Relaxed structures from a DFT study of interstitial C in MgZnO2 (Pmc21)

They can include metastable forms and reference structures, such as a clean host or a free molecule. Learned potentials proposed many of the starting structures, and made any amorphous part.

A periodic cell (CMg16O32Zn16, charge -1, atomic moments summing to 0.6 μB), relaxed in HSE06 with forces of up to 0.12 eV/Å left:
65
Lattice="-6.5291 5.614 5.1527 -6.5291 5.614 -5.1527 -6.5291 -5.614 5.1527" pbc="T T T"
Mg -6.487 4.636 -2.622
Mg -9.79 4.574 -2.444
O -8.075 3.642 -2.182
O -9.791 6.545 -2.09
O -4.875 3.723 -2.035
Mg -6.48 0.903 -0.06
Zn -11.517 3.672 -0.124
Zn -8.065 3.658 -0.132
Zn -4.87 3.693 -0.052
Mg -9.792 6.694 -0.104
Mg -9.793 0.974 -0.017
Mg -13.034 6.506 -0.006
Zn -11.433 9.393 -0.031
Mg -3.262 0.977 0.264
C -9.787 4.462 0.256
O -11.487 1.764 0.549
O -11.448 7.519 0.541
O -8.096 1.756 0.551
O -4.943 1.854 0.635
O -13.115 4.638 0.575
O -6.474 4.636 0.571
O -13.059 10.303 0.579
O -9.768 5.354 1.312
Mg -9.792 -0.982 2.526
Mg -6.566 -0.981 2.532
Zn -11.419 1.859 2.529
Zn -8.163 1.857 2.531
Mg -13.007 4.597 2.533
Mg -6.581 4.595 2.531
Zn -14.664 7.363 2.539
Zn -11.347 7.42 2.544
Zn -14.624 1.869 2.601
Zn -4.96 1.868 2.601
O -4.976 -1.971 2.979
O -8.18 -1.892 3.117
O -9.792 0.881 3.125
O -14.674 3.76 3.14
O -4.912 3.758 3.14
Mg -9.79 4.719 3.092
O -12.998 6.463 3.127
O -13.038 0.869 3.183
O -6.544 0.866 3.184
O -16.321 6.475 3.167
O -11.44 3.686 3.257
O -8.143 3.682 3.261
O -9.793 6.659 3.486
Mg -6.572 -4.707 5.09
Zn -8.187 -1.921 5.099
Mg -13.08 0.891 5.146
Mg -9.792 0.891 5.091
Zn -14.68 3.781 5.122
Zn -11.449 3.65 5.266
Zn -8.132 3.651 5.27
O -9.793 -0.96 5.729
O -11.422 1.746 5.71
O -8.162 1.746 5.71
O -14.664 1.908 5.69
O -16.322 4.705 5.72
O -13.051 4.685 5.733
O -8.111 -3.76 5.787
O -9.791 4.651 5.764
Mg -9.794 -0.996 7.695
Zn -14.768 1.803 7.693
Zn -11.449 1.751 7.693
O -13.115 0.848 8.277

A periodic cell (CMg16O32Zn16, charge -2), relaxed in HSE06 with forces of up to 0.33 eV/Å left:
65
Lattice="-6.5291 5.614 5.1527 -6.5291 5.614 -5.1527 -6.5291 -5.614 5.1527" pbc="T T T"
Mg -6.464 4.707 -2.601
O -4.911 3.641 -2.08
O -8.142 3.86 -2.045
O -9.778 6.562 -2.026
Mg -6.489 0.967 -0.053
Mg -3.254 0.953 -0.089
Zn -11.445 3.843 -0.06
Zn -8.116 3.835 -0.057
Zn -4.76 3.817 -0.084
Mg -9.78 6.586 -0.059
Zn -11.513 9.298 -0.011
Mg -9.783 0.953 0.334
O -11.508 1.969 0.373
O -8.059 1.966 0.393
O -4.856 1.877 0.503
O -13.122 4.743 0.517
O -6.44 4.74 0.512
O -11.444 7.409 0.541
O -9.779 4.729 0.563
O -13.069 10.335 0.589
Mg -9.783 -1.097 2.393
Mg -3.252 -0.906 2.503
Zn -14.689 1.893 2.486
Zn -11.438 1.932 2.466
Zn -8.129 1.923 2.488
Zn -4.868 1.894 2.486
Mg -9.781 4.576 2.534
Mg -13.104 4.69 2.48
Mg -6.458 4.689 2.476
Zn -11.431 7.392 2.525
Mg -6.57 -0.904 2.553
C -9.787 0.975 2.694
Zn -14.683 7.548 2.714
Mg -16.309 4.626 2.906
O -8.127 -1.965 3.082
O -4.892 -1.751 3.106
O -13.091 0.962 3.131
O -6.465 0.962 3.135
O -11.496 3.869 3.125
O -8.066 3.869 3.124
O -13.067 6.511 3.145
O -9.778 6.474 3.107
O -14.614 3.719 3.178
O -4.947 3.721 3.176
O -16.308 6.56 3.258
O -9.819 0.127 3.889
Mg -6.548 -4.652 5.095
Zn -8.268 -1.804 5.079
Mg -12.962 0.99 5.083
Mg -6.592 0.991 5.087
Zn -14.577 3.685 5.143
Zn -11.404 3.731 5.095
Zn -8.158 3.728 5.093
O -16.309 4.529 5.504
Mg -9.783 0.87 5.592
O -8.179 -3.743 5.655
O -14.642 1.794 5.693
O -13.023 4.723 5.744
O -9.78 4.716 5.694
O -11.421 1.914 5.846
O -8.141 1.909 5.842
O -9.779 -1.059 6.111
Zn -14.659 1.785 7.676
Zn -11.407 1.935 7.871
O -13.025 0.897 8.294

A periodic cell (CMg16O32Zn16, charge +3, atomic moments summing to 0.6 μB), relaxed in HSE06 with forces of up to 0.19 eV/Å left:
65
Lattice="-6.5291 5.614 5.1527 -6.5291 5.614 -5.1527 -6.5291 -5.614 5.1527" pbc="T T T"
Mg -6.404 4.734 -2.787
O -8.098 3.727 -2.414
O -4.851 3.77 -2.161
O -9.78 6.472 -1.957
Zn -7.404 3.333 -0.606
Zn -4.805 3.618 -0.172
Mg -9.773 0.979 -0.057
Zn -11.576 3.649 -0.052
Mg -6.445 0.854 0.007
Mg -13.055 1.089 0.044
Mg -9.772 6.628 -0.009
Zn -11.258 9.289 0.04
Mg -3.196 1.066 0.101
O -13.061 10.321 0.294
O -8.098 1.878 0.463
O -4.873 1.829 0.622
O -11.375 1.879 0.611
O -13.023 4.713 0.597
O -11.422 7.426 0.574
O -7.322 4.89 0.891
O -9.569 4.815 1.028
C -8.407 4.58 1.489
Zn -8.145 1.694 2.411
Mg -3.286 -0.938 2.485
Zn -14.7 7.266 2.49
Mg -6.509 -0.953 2.629
Mg -9.728 -0.921 2.554
Zn -11.422 1.866 2.596
Zn -4.877 1.865 2.588
Mg -13.1 4.633 2.561
Zn -11.421 7.458 2.552
Zn -14.685 1.889 2.654
O -8.286 3.993 2.665
O -6.535 0.95 3.149
O -9.763 0.963 3.142
O -16.344 6.498 3.143
O -4.836 -1.852 3.178
O -8.138 -1.813 3.211
O -13.052 0.871 3.177
O -4.876 3.713 3.205
O -14.73 3.775 3.161
O -13.038 6.502 3.185
O -11.564 3.689 3.263
Mg -6.468 4.721 3.269
Mg -10.022 4.753 3.337
O -9.788 6.643 3.299
Mg -9.839 0.905 5.101
Mg -6.513 0.944 5.104
Mg -13.144 0.998 5.136
Zn -14.698 3.801 5.137
Zn -8.176 -1.832 5.175
Zn -11.586 3.607 5.246
O -9.817 4.678 5.519
O -9.868 -0.953 5.712
O -8.181 1.766 5.661
O -14.722 1.933 5.749
Zn -8.161 3.655 5.658
O -8.121 -3.688 5.835
O -11.47 1.75 5.757
O -13.069 4.672 5.838
O -16.297 4.764 5.759
Mg -9.835 -0.986 7.685
Zn -11.429 1.844 7.73
Zn -14.707 1.944 7.74
O -13.079 1.015 8.397

A periodic cell (CMg16O32Zn16, charge +4), relaxed in DD-RSH-CAM with forces of up to 0.23 eV/Å left:
65
Lattice="-6.5291 5.614 5.1527 -6.5291 5.614 -5.1527 -6.5291 -5.614 5.1527" pbc="T T T"
Mg -6.429 4.764 -2.765
O -8.137 3.772 -2.44
O -4.963 3.784 -1.979
O -9.796 6.49 -1.96
Zn -7.989 3.25 -0.669
Zn -4.667 3.604 -0.076
Zn -11.618 3.66 -0.072
Mg -9.829 0.901 -0.019
Mg -6.477 0.857 0.014
Mg -9.76 6.62 -0.015
Zn -11.264 9.242 0.048
Mg -13.082 1.102 0.06
Mg -3.237 1.062 0.074
O -13.049 10.325 0.322
O -8.143 1.821 0.497
O -11.392 1.891 0.603
O -4.922 1.859 0.616
O -13.028 4.725 0.63
O -11.414 7.398 0.608
O -7.146 4.705 0.704
O -9.356 4.76 0.872
C -8.22 4.533 1.368
Mg -3.346 -0.887 2.443
Zn -14.672 7.188 2.423
Zn -8.159 1.641 2.453
Mg -6.539 -0.965 2.605
Mg -9.795 -0.945 2.613
Zn -14.717 1.907 2.629
Zn -11.405 1.898 2.585
Zn -4.879 1.884 2.598
O -8.15 4.074 2.577
Mg -13.068 4.641 2.598
Zn -11.436 7.473 2.584
O -6.526 0.931 3.139
O -8.17 -1.814 3.217
O -4.852 -1.833 3.171
O -13.058 0.905 3.16
O -9.787 0.952 3.159
O -11.492 3.727 3.236
O -4.838 3.723 3.224
O -14.702 3.781 3.195
O -16.321 6.525 3.18
O -13.052 6.524 3.212
Mg -9.931 4.756 3.281
Mg -6.405 4.755 3.338
O -9.805 6.642 3.281
Mg -9.841 0.93 5.114
Mg -6.502 0.935 5.089
Mg -13.123 1.028 5.109
Zn -8.143 -1.808 5.184
Zn -11.565 3.644 5.214
Zn -14.691 3.782 5.176
O -9.814 4.695 5.502
O -8.163 1.787 5.641
Zn -8.174 3.682 5.669
O -8.17 -3.685 5.814
O -9.826 -0.904 5.766
O -11.469 1.784 5.755
O -14.71 1.892 5.762
O -16.324 4.704 5.823
O -13.067 4.677 5.824
Mg -9.795 -0.964 7.73
Zn -11.404 1.872 7.733
Zn -14.72 1.928 7.751
O -13.065 1.031 8.411

A periodic cell (CMg16O32Zn16, charge +2), relaxed in DD-RSH-CAM with forces of up to 0.24 eV/Å left:
65
Lattice="-6.5291 5.614 5.1527 -6.5291 5.614 -5.1527 -6.5291 -5.614 5.1527" pbc="T T T"
Mg -6.417 4.728 -2.594
O -8.116 3.756 -2.234
O -4.861 3.77 -2.01
O -9.773 6.489 -1.949
Zn -7.853 3.583 -0.277
Mg -9.755 0.912 -0.037
Mg -6.406 0.852 -0.034
Mg -13.024 0.957 -0.019
Zn -11.593 3.681 -0.024
Zn -4.794 3.708 -0.039
Mg -13.038 6.576 0.004
Mg -9.803 6.672 -0.002
Zn -11.428 9.382 -0.021
Mg -3.194 1.103 0.134
O -8.047 1.73 0.458
O -6.386 4.682 0.489
O -11.367 1.866 0.571
O -4.877 1.857 0.643
O -13.059 4.72 0.617
O -11.425 7.507 0.574
O -13.045 10.341 0.594
C -9.008 4.271 1.172
O -10.105 4.915 1.15
Zn -8.114 1.596 2.389
O -8.516 4.031 2.364
Mg -6.461 4.737 2.422
Mg -3.286 -0.93 2.524
Mg -9.765 -0.957 2.576
Mg -6.505 -0.955 2.612
Zn -14.634 1.849 2.634
Zn -11.382 1.888 2.572
Zn -4.867 1.899 2.609
Mg -13.109 4.627 2.582
Zn -14.641 7.367 2.58
Zn -11.383 7.52 2.565
O -4.946 3.783 3.147
O -4.848 -1.852 3.186
O -8.129 -1.834 3.179
O -13.004 0.928 3.184
O -9.745 0.939 3.164
O -6.504 0.927 3.193
O -14.731 3.736 3.203
O -16.294 6.51 3.172
O -12.986 6.497 3.162
O -11.56 3.696 3.294
Mg -10.059 4.843 3.315
O -9.781 6.709 3.357
Mg -13.02 0.94 5.131
Mg -9.775 0.917 5.144
Zn -8.15 -1.854 5.164
Zn -14.713 3.73 5.189
Zn -11.541 3.625 5.259
O -9.8 4.716 5.552
O -8.151 1.837 5.723
Zn -8.129 3.729 5.665
O -8.062 -3.726 5.804
O -9.749 -0.927 5.768
O -14.668 1.814 5.752
O -11.394 1.793 5.79
O -16.333 4.687 5.77
O -13.066 4.665 5.824
Mg -9.801 -0.969 7.724
Zn -14.693 1.895 7.744
Zn -11.392 1.849 7.763
O -13.056 0.907 8.323

A periodic cell (CMg16O32Zn16, charge +1, atomic moments summing to 0.8 μB), relaxed in DD-RSH-CAM with forces of up to 0.23 eV/Å left:
65
Lattice="-6.5291 5.614 5.1527 -6.5291 5.614 -5.1527 -6.5291 -5.614 5.1527" pbc="T T T"
Mg -6.505 4.658 -2.607
O -8.139 3.699 -2.117
O -4.893 3.762 -1.995
O -9.794 6.461 -1.994
Zn -11.661 3.535 -0.187
Zn -7.93 3.532 -0.176
Mg -9.792 6.922 -0.113
Mg -9.79 0.905 -0.021
Mg -6.482 0.881 -0.037
Zn -4.862 3.722 -0.013
Mg -13.038 6.51 -0.007
Zn -11.459 9.417 -0.021
Mg -3.263 1.014 0.124
C -9.796 4.316 0.388
O -11.461 1.76 0.561
O -8.118 1.755 0.56
O -4.928 1.848 0.614
O -13.055 4.642 0.576
O -6.532 4.642 0.576
O -11.459 7.52 0.575
O -13.083 10.29 0.602
O -9.794 5.241 1.149
Mg -6.551 -0.963 2.549
Mg -3.263 -1.015 2.474
Mg -13.04 4.62 2.546
Mg -6.548 4.617 2.546
Zn -14.662 7.391 2.531
Mg -9.79 -0.964 2.552
Zn -14.643 1.832 2.586
Zn -8.149 1.837 2.56
Zn -4.944 1.833 2.585
Zn -11.414 1.851 2.568
Zn -11.395 7.498 2.581
O -4.915 -1.921 3.028
O -9.785 0.896 3.15
O -4.899 3.728 3.149
O -8.163 -1.859 3.158
O -13.044 0.883 3.187
O -6.531 0.876 3.191
O -14.685 3.727 3.151
O -11.436 3.716 3.198
O -8.151 3.708 3.194
Mg -9.792 4.717 3.241
O -16.316 6.497 3.171
O -13.02 6.49 3.153
O -9.792 6.645 3.349
Mg -6.57 -4.732 5.121
Zn -8.197 -1.9 5.142
Mg -13.073 0.896 5.143
Mg -9.789 0.877 5.113
Zn -14.646 3.799 5.135
Zn -11.498 3.611 5.192
Zn -8.097 3.618 5.189
O -9.797 4.655 5.586
O -11.423 1.752 5.715
O -8.158 1.758 5.714
O -14.653 1.902 5.727
O -16.318 4.66 5.741
O -8.129 -3.769 5.769
O -9.792 -0.962 5.765
O -13.03 4.679 5.759
Mg -9.791 -0.984 7.726
Zn -11.444 1.763 7.687
Zn -14.714 1.875 7.729
O -13.091 0.872 8.31

A periodic cell (CMg16O32Zn16, atomic moments summing to 1.3 μB), relaxed in DD-RSH-CAM with forces of up to 0.25 eV/Å left:
65
Lattice="-6.5291 5.614 5.1527 -6.5291 5.614 -5.1527 -6.5291 -5.614 5.1527" pbc="T T T"
Mg -6.497 4.658 -2.609
Mg -9.793 4.601 -2.533
O -8.1 3.671 -2.136
O -4.885 3.755 -2.013
O -9.795 6.533 -2.047
Zn -8.001 3.546 -0.161
Zn -11.576 3.556 -0.156
Mg -9.791 6.767 -0.092
Mg -9.791 0.927 -0.015
Mg -6.477 0.888 -0.043
Zn -4.863 3.714 -0.031
Mg -13.028 6.505 -0.005
Zn -11.459 9.402 -0.029
Mg -3.266 0.969 0.177
C -9.79 4.452 0.237
O -11.472 1.746 0.566
O -8.108 1.741 0.564
O -4.929 1.85 0.611
O -13.059 4.628 0.573
O -6.527 4.63 0.571
O -11.446 7.52 0.56
O -13.077 10.295 0.599
O -9.781 5.278 1.225
Mg -9.792 -0.964 2.539
Mg -13.018 4.618 2.544
Mg -6.571 4.617 2.542
Zn -14.656 7.39 2.526
Mg -6.559 -0.962 2.55
Zn -14.64 1.839 2.581
Zn -8.159 1.85 2.56
Zn -4.948 1.843 2.58
Zn -11.404 1.864 2.567
Zn -11.375 7.483 2.57
O -4.955 -1.948 3.02
O -8.173 -1.865 3.141
O -14.672 3.742 3.138
O -4.914 3.746 3.135
Mg -9.792 4.718 3.085
O -13.014 6.486 3.144
O -13.04 0.887 3.186
O -9.785 0.886 3.153
O -6.536 0.879 3.192
O -11.435 3.708 3.234
O -8.152 3.7 3.226
O -16.315 6.485 3.172
O -9.794 6.642 3.404
Mg -6.575 -4.725 5.113
Zn -8.195 -1.906 5.125
Mg -13.082 0.891 5.142
Mg -9.791 0.882 5.115
Zn -14.655 3.797 5.127
Zn -11.473 3.631 5.233
Zn -8.125 3.635 5.223
O -11.429 1.745 5.713
O -8.154 1.749 5.708
O -14.663 1.91 5.709
O -9.797 4.639 5.712
O -16.324 4.675 5.729
O -8.128 -3.769 5.763
O -9.793 -0.963 5.754
O -13.04 4.685 5.759
Mg -9.79 -0.991 7.716
Zn -11.445 1.766 7.687
Zn -14.737 1.862 7.719
O -13.099 0.873 8.298

A periodic cell (CMg16O32Zn16, charge -1, atomic moments summing to 0.6 μB), relaxed in DD-RSH-CAM with forces of up to 0.18 eV/Å left:
65
Lattice="-6.5291 5.614 5.1527 -6.5291 5.614 -5.1527 -6.5291 -5.614 5.1527" pbc="T T T"
Mg -6.482 4.649 -2.616
Mg -9.792 4.581 -2.443
O -8.069 3.65 -2.187
O -9.792 6.547 -2.074
O -4.867 3.733 -2.037
Mg -6.476 0.9 -0.053
Zn -8.06 3.635 -0.134
Zn -11.546 3.663 -0.132
Zn -4.864 3.697 -0.051
Mg -9.791 6.695 -0.091
Mg -9.794 0.971 -0.022
Mg -13.029 6.496 -0.008
Zn -11.452 9.403 -0.034
Mg -3.263 0.947 0.231
C -9.797 4.461 0.252
O -11.446 7.526 0.536
O -8.094 1.748 0.556
O -11.487 1.766 0.554
O -4.929 1.844 0.623
O -13.132 4.635 0.583
O -6.473 4.632 0.576
O -13.067 10.303 0.592
O -9.776 5.353 1.299
Mg -9.792 -0.965 2.517
Mg -6.574 -0.971 2.539
Zn -11.395 1.883 2.543
Zn -8.168 1.865 2.542
Mg -13.011 4.609 2.541
Mg -6.576 4.603 2.536
Zn -14.646 7.382 2.526
Zn -11.34 7.437 2.541
Zn -14.627 1.839 2.595
Zn -4.956 1.838 2.592
O -4.986 -1.965 2.971
O -8.19 -1.89 3.113
O -9.787 0.884 3.146
O -14.672 3.747 3.137
O -4.911 3.746 3.133
Mg -9.789 4.725 3.064
O -12.997 6.473 3.135
O -13.023 0.881 3.182
O -6.551 0.873 3.188
O -16.316 6.483 3.162
O -11.436 3.704 3.267
O -8.146 3.692 3.262
O -9.788 6.651 3.465
Mg -6.572 -4.714 5.106
Zn -8.205 -1.919 5.099
Mg -13.082 0.881 5.139
Mg -9.792 0.876 5.108
Zn -14.661 3.799 5.124
Zn -11.462 3.638 5.274
Zn -8.131 3.64 5.266
O -9.798 -0.97 5.739
O -11.426 1.737 5.707
O -8.158 1.739 5.702
O -14.661 1.915 5.686
O -16.324 4.704 5.713
O -13.048 4.694 5.749
O -8.125 -3.772 5.776
O -9.795 4.628 5.766
Mg -9.79 -0.993 7.704
Zn -14.756 1.804 7.692
Zn -11.456 1.764 7.687
O -13.105 0.851 8.292

A periodic cell (CMg16O32Zn16, charge -2), relaxed in DD-RSH-CAM with forces of up to 0.19 eV/Å left:
65
Lattice="-6.5291 5.614 5.1527 -6.5291 5.614 -5.1527 -6.5291 -5.614 5.1527" pbc="T T T"
Mg -6.481 4.715 -2.615
O -4.925 3.656 -2.09
O -8.145 3.852 -2.042
O -9.782 6.567 -2.005
Mg -3.253 0.949 -0.088
Zn -11.467 3.824 -0.055
Zn -8.105 3.825 -0.052
Zn -4.747 3.833 -0.092
Mg -6.483 0.967 -0.049
Mg -9.779 6.571 -0.043
Zn -11.51 9.27 -0.013
Mg -9.78 0.933 0.345
O -11.512 1.957 0.384
O -8.054 1.961 0.398
O -4.847 1.885 0.501
O -13.127 4.733 0.531
O -6.438 4.74 0.529
O -11.453 7.391 0.539
O -9.784 4.716 0.561
O -13.073 10.316 0.579
Mg -9.779 -1.099 2.394
Mg -6.563 -0.893 2.546
Mg -3.255 -0.899 2.521
Zn -14.708 1.89 2.501
Zn -4.852 1.904 2.491
Zn -11.438 1.951 2.47
Zn -8.112 1.957 2.488
Mg -9.782 4.615 2.529
Mg -13.105 4.702 2.495
Mg -6.455 4.705 2.495
Zn -11.461 7.412 2.519
C -9.775 0.969 2.69
Zn -14.699 7.541 2.711
Mg -16.306 4.641 2.891
O -8.114 -1.966 3.078
O -4.897 -1.756 3.11
O -13.098 0.963 3.131
O -6.452 0.971 3.138
O -11.489 3.88 3.118
O -8.073 3.887 3.117
O -9.788 6.502 3.11
O -14.617 3.726 3.167
O -4.939 3.732 3.173
O -13.073 6.52 3.152
O -16.306 6.562 3.255
O -9.807 0.104 3.877
Mg -6.551 -4.664 5.099
Zn -8.281 -1.813 5.081
Mg -12.964 0.976 5.081
Mg -6.595 0.97 5.085
Zn -14.566 3.684 5.128
Zn -11.39 3.722 5.094
Zn -8.185 3.719 5.087
O -16.306 4.508 5.507
Mg -9.782 0.865 5.557
O -8.182 -3.748 5.662
O -14.636 1.795 5.685
O -13.016 4.721 5.739
O -9.784 4.719 5.708
O -11.413 1.902 5.837
O -8.149 1.896 5.829
O -9.778 -1.044 6.106
Zn -14.645 1.793 7.666
Zn -11.386 1.925 7.873
O -13.023 0.911 8.3

A periodic cell (CMg16O32Zn16, charge +3, atomic moments summing to 0.6 μB), relaxed in DD-RSH-CAM with forces of up to 0.12 eV/Å left:
65
Lattice="-6.5291 5.614 5.1527 -6.5291 5.614 -5.1527 -6.5291 -5.614 5.1527" pbc="T T T"
Mg -6.396 4.742 -2.75
O -8.099 3.731 -2.413
O -4.835 3.753 -2.176
O -9.787 6.467 -1.952
Zn -7.423 3.3 -0.59
Zn -4.73 3.602 -0.192
Mg -9.791 0.964 -0.062
Zn -11.592 3.673 -0.073
Mg -6.435 0.851 0.01
Mg -9.771 6.633 -0.01
Mg -3.2 1.049 0.097
Mg -13.058 1.079 0.068
Zn -11.265 9.278 0.063
O -13.052 10.318 0.319
O -8.106 1.842 0.461
O -4.864 1.83 0.623
O -11.378 1.898 0.6
O -13.028 4.72 0.606
O -11.432 7.409 0.568
O -7.32 4.908 0.878
O -9.537 4.831 1.022
C -8.385 4.603 1.476
Zn -8.173 1.676 2.402
Mg -9.724 -0.92 2.541
Mg -3.292 -0.937 2.496
Zn -14.734 7.27 2.498
Zn -11.459 7.433 2.546
Mg -6.509 -0.944 2.611
Zn -14.714 1.894 2.638
Zn -11.402 1.895 2.587
Zn -4.868 1.886 2.59
O -8.272 4.019 2.639
Mg -13.098 4.643 2.569
O -6.538 0.953 3.134
O -16.374 6.497 3.147
O -4.847 -1.863 3.16
O -8.133 -1.81 3.198
O -13.053 0.897 3.158
O -9.776 0.957 3.152
O -4.865 3.723 3.224
O -14.723 3.776 3.165
O -13.07 6.507 3.195
O -11.553 3.71 3.263
Mg -6.461 4.723 3.291
Mg -10.002 4.754 3.32
O -9.812 6.641 3.303
Mg -9.843 0.897 5.11
Mg -6.525 0.937 5.087
Mg -13.147 1.016 5.114
Zn -14.664 3.813 5.147
Zn -8.156 -1.832 5.169
Zn -11.537 3.615 5.247
O -9.796 4.672 5.513
O -9.84 -0.953 5.723
O -8.185 1.755 5.673
O -14.724 1.934 5.748
Zn -8.149 3.647 5.696
O -8.134 -3.693 5.824
O -11.477 1.753 5.756
O -13.04 4.674 5.829
O -16.286 4.758 5.755
Mg -9.828 -0.981 7.696
Zn -11.475 1.816 7.734
Zn -14.735 1.928 7.744
O -13.111 1.006 8.428
